{"formula": "amorphous InGaZnO4 of low density (5.53 g/cm³)", "case": "Zn atom (bonded to 3 O and 1 H; to 3 O without the defect; 1.71 Å from the defect) at an O vacancy holding two H (charge 0; as two H on metals; the missing O was bonded to 1 Ga and 2 Zn; nearest metals Zn at 1.7 Å, Ga at 2.2 Å, Zn at 2.6 Å, Zn at 3.3 Å and Ga at 3.7 Å)", "xc": "HSE06 on r2SCAN geometries", "remark": "such values missed their lab check; a learned potential made the glass; includes a lasting rearrangement of the glass", "zinc-67 quadrupolar coupling C_Q [MHz]": -10.6}